Simulation summary

We ran r²SCAN on 4H-GeC [P63mc] (-3% uniaxial strain along [0001]) (remark: without LO-TO splitting) and found that its highest Γ-point phonon frequency is 829 cm-1.
When lutetium germanide (LuGe₃) [Cmcm] (in the unit cell of TiGe₃) is calculated with HSE, the density of states N(E) averaged over approximately EF ± 0.2 eV is 0.249 states/eV per atom.
We ran DFT-LDA on Sc4As2SbSe [P2/m] and found that its density of states N(E) averaged over approximately EF ± 0.2 eV is 0.317 states/eV per atom.
We ran DFT-LDA on magnesium zinc oxide (Mg₂ZnO₃) [I4/mmm] (-0.5% (100) biaxial strain) and found that its me* is 0.29 m_e.